DFT results

amorphous InGaZnO4 (cooled at 3 K/ps), Zn atom (neighbours O at 1.87, 1.96 and 1.98 Å; nearest metal Ga at 2.78 Å; 1.92 Å from the defect) at an O vacancy (charge +1; the missing O was bonded to 2 In and 1 Zn; nearest metals Zn at 1.9 Å, In at 2.0 Å, In at 2.0 Å, Ga at 3.3 Å and Zn at 3.6 Å); r2SCAN (remark: not checked against measurements; a learned potential made the glass; the isotropic part lacks core polarization; this form is never the stable one in HSE06); Fermi contact term a_iso for ⁶⁷Zn 71.4 MHz; zinc-67 principal hyperfine parameter A of smallest magnitude 64.9 MHz; intermediate-magnitude principal component of the zinc-67 hyperfine interaction 68.8 MHz; zinc-67 principal hyperfine parameter A of largest magnitude 80.5 MHz